Computed values

ZrTiAs2 in R-3m
functional: PET-OMat-S (machine-learned potential)
volume: 19.0 Å³/atom

La2NbAsO8 in I-4m2, +1% biaxial strain in the (100) plane
functional: GW (G₀W₀@HSE06)
computed smallest direct gap: 7.113 eV

AgAlTe<sub>2</sub> in I-42d, uniaxial [110] strain of -1.6%
functional: r²SCAN
lowest optical phonon at the zone centre (negative if imaginary): 31.50 cm⁻¹
mean electronic relative permittivity: 7.609
long-wavelength refractive index (mean over directions): 2.758

ordered Pb<sub>2</sub>HgSe<sub>2.5</sub>Te<sub>0.5</sub> in P-3m1
functional: r²SCAN+SOC
density of states within about 0.4 eV of the Fermi level: 0.160 states/eV per atom